Simulation summary

[PBEsol] BN in F-43m: N–B distance to the 4 nearest B neighbors = 1.56 Å, spring constant along the N–B axis for each of the 4 nearest B atoms = 10.0 eV/Å²